{"compound": "ordered NbTe0.5Se1.5", "space_group": "P3m1", "method": "r2SCAN+D3(BJ)", "cell volume per atom [Å³/atom]": 23.0}
{"compound": "YMoO3", "space_group": "Pnma", "system": "-1.2% uniaxial strain along [001]", "method": "HSE06", "remark": "not the ground state", "cell volume per atom [Å³/atom]": 12.1}